formula; symmetry; case; method; remark; mean ε_trans [%]
Ruddlesden-Popper Ba2SnO4; -; -0.8% strain applied along the [001] axis; DFT (PBEsol); -; 0.239
InGaAlP3; P3m1; +2.4% strain applied along the [0001] axis; DFT (PBEsol); -; -0.506
CaC2-I; -; +1% strain applied along the [110] axis; r2SCAN meta-GGA; -; -0.122
ScAlN2; P4/mmm; -1.5% strain applied along the [110] axis; DFT (PBEsol); -; 0.371
α-MgH2; -; -0.5% strain applied along the [110] axis; DFT (PBEsol); doubtful; 0.061
RuO2; P4_2/mnm; -1% strain applied along the [001] axis; DFT (PBEsol); -; 0.385
AlBP2; R3m; -1% uniaxial strain along [11-20]; DFT (PBEsol); -; 0.182
Al3AsSb2; P3m1; -3% strain applied along the [0001] axis; DFT (PBEsol); -; 0.729